DFT results

Formula & System & Functional & Minimum Fe–Si interatomic distance in charge state +2 [Å] & Minimum Fe–Si interatomic distance in charge state +1 [Å] & Minimum Fe–Si interatomic distance in charge state 0 [Å] \\
\hline
zinc blende Ge$_{0.5}$Si$_{0.5}$ & Fe interstitial & DD-RSH-CAM & 2.50 & 2.44 & 2.43 \\